Computed values

* benzaldehyde adsorbed on amorphous SiO2 with 4.1 F per nm², molecular adsorption, coverage 0.69 nm⁻²: HSE06-D3//r2SCAN+rVV10 (remark: not checked against measurements; one small patch, and a learned potential made the glass; the surface is metastable, as it has a lower form) E_ad (negative values indicate attraction to the surface) -0.83 eV